Calculated properties

Task: estimate the optB86b-vdW on r²SCAN geometries result for a Re dopant on an Al site (Re_Al) in Nb-Al compound NbAl3 (I4/mmm, #139) (lowest-energy inequivalent site) (remark: not checked against measurements).
Answer: defect formation energy of dissolved Re, chemical potentials fixed by bulk Re and bulk Al 2.09 eV

Q: What does optB86b-vdW on r²SCAN geometries give for a Fe dopant on a Si site (Fe_Si) in zirconium silicide ZrSi2 (Cmcm, #63) (lowest-energy inequivalent site, rich limits bounded by the elemental phases or spontaneous vacancy formation, competing compounds not considered) (remark: not checked against measurements)?
A: The dissolution energy of Fe from bulk Fe (Zr-rich) is 0.09 eV and the dissolution energy of Fe from bulk Fe (Si-rich) is 1.10 eV.